DFT results

Crystal  Space group  System  Functional  Remark  Result
intermetallic Ba3Ag2Sn2  -  (001) slab, thickness ≈ 8 Å, indices referred to the ordered cell  r2SCAN meta-GGA  -  density of states within about 0.2 eV of the Fermi energy 0.812 states/eV per atom
IrSiTe  P2_1/c  -  PET-OMat-S+D3(BJ) (machine-learned potential)  -  average volume per atom 19 Å^3/atom
intermetallic CoAgAl2  Fm-3m  -  HSE06 hybrid DFT  -  density of states within about 0.2 eV of the Fermi energy 0.393 states/eV per atom; ⟨vF⟩ 8.109 10⁵ m/s
Pb5STe4  C2/m  neutral copper interstitial (Cu_i), 30-atom host supercell  r2SCAN meta-GGA  -  largest displacement magnitude among host-lattice atoms 0.283 Å
MAX-phase Ti2GaN  -  carbon dopant on a nitrogen site (C_N), with 12.5% carbon  GGA-PBEsol  -  density of states within about 0.4 eV of the Fermi energy 0.418 states/eV per atom
HfV2P (hafnium vanadium phosphide)  Cmcm  -  HSE06 hybrid DFT  -  calculated band gap Eg 0.0 eV
NdY3S6 (neodymium yttrium sulfide)  P2_1/m  -  optPBE-vdW  -  maximum local spin moment 2.887 μB
MnCoFePt5Pd2Ni2  Pm  -  HSE06 hybrid DFT  doubtful: it includes the strain energy of another functional's geometry  formation energy per atom -0.3 eV atom⁻¹
Ti2ZnGe3  Amm2  -  r²SCAN+D3(BJ)  -  average volume per atom 15 Å^3/atom
LuAlC  P21/m  -  PET-MAD-S 1.6 (machine-learned potential)  -  incompressibility 102 GPa
BaAgSbSe3  P2_1/m  -  GGA-PBEsol  -  modulus of rigidity (Hill average) 20.90 GPa; Young's modulus (Voigt–Reuss–Hill average) 53.33 GPa; ν_VRH 0.276; speed of sound (longitudinal, polycrystalline) 3.312 km/s; vt (polycrystal) 1.842 km/s; θD from elastic constants 203.3 K
CdZn4Se4Te  R3m  (11-20) surface, 4.1 Å film  PET-MAD-S 1.6 (machine-learned potential)  -  surface energy σ 0.3 J m⁻²
intermetallic Fe2Ir (001)  Cmcm  film thickness 6.0 Å  r2SCAN meta-GGA  not the ground state  magnetization M 2.1 μ_B/atom
IrPtNi2Al4  I4mm  -  GGA-PBEsol  without LO-TO splitting  top zone-centre optical mode 362 cm-1
HfMoGe  Pnma  (100) surface, 13.9 Å film  HSE12s  -  vacuum work function 3.1 eV
Ba2Pd6BSb  C2/m  neutral vacancy on the barium sublattice (V_Ba), 30-atom host supercell  r2SCAN meta-GGA  -  mean outward relaxation of the nearest neighbours around the defect -0.140 Å; largest displacement magnitude among host-lattice atoms 0.395 Å